| crystal | symmetry | theory | result | observed |
|---|---|---|---|---|
| NaMgAs | #62 | HSE06 hybrid DFT | calculated smallest direct gap 1.77 eV; density ρ 3.12 g/cm³ | - |
| zinc-blende LiF | - | HSE06 hybrid DFT | calculated smallest direct gap 10.11 eV | LiF (Fm-3m): band gap 14.0 eV |